First-principles data

| crystal | symmetry | case | functional | remark | result |
|---|---|---|---|---|---|
| RuO7N2 | P4bm, #100 | - | r2SCAN+rVV10 | - | calculated smallest valence-to-conduction band separation at the same k-point 0.62 eV |
| SnPdNi2O5 | Pm, #6 | - | r2SCAN+U+rVV10 | - | highest magnetic moment on any atom 1.66 Bohr magnetons; Js 0.01 T; absolute DOS spin polarization at EF 7 %; lowest energy among non-FM spin configurations, referenced to FM -82 meV per magnetic atom |
| Sn2TeS | R-3m | - | r2SCAN+rVV10 | - | bulk modulus 53 GPa |
| wurtzite-kesterite CZGeS(110) surface | - | - | DFT-r2SCAN | may be polar | specific surface energy 0.39 J/m² |
| LaYMgO4 | P4122 | - | DFT-r2SCAN | - | density ρ 4.82 g/cm³; E_compound − E_competing phases 281 meV per atom; cohesive energy (E_coh) 6.28 eV atom⁻¹ |
| Ni2InAlO5 | P-6m2 | - | r2SCAN+U | - | average volume per atom 10.5 Å³/atom |
| Pd7B3 | P63mc | (10-10) surface | DFT-r2SCAN | - | work function Φ 4.65 eV |
| MoNa3O5 | I4/mmm, #139 | - | DFT-HSE06 | - | calculated smallest valence-to-conduction band separation at the same k-point 3.32 eV |
| MnBe3 | Pm-3m | double counting: fixed, bands: pbesol, kelvin: 600 | PBEsol+DMFT at 600 K with a fixed double counting | - | magnetic-ion share of the DMFT DOS at the gap edge where that share is smaller (0 if gapless or if a wide band sets the gap) 0.00 %; site-averaged persistent magnetic moment μ_Mn in DMFT 0.89 Bohr magnetons |
| LiTl2CuSiTe4 | Ima2 | - | r2SCAN with spin-orbit coupling | - | overall single-axis fraction of the CBM spin texture (r2SCAN) 50 %; ΔE_valley (VBM, r2SCAN) 3 meV |
| Mn2BaP2 | I4/mmm, #139 | - | DFT-r2SCAN | - | heat of formation -1.05 eV atom⁻¹ |
| Cs2Pt3Se4 | Fmmm | - | HSEsol | - | average volume per atom 28.9 Å³/atom |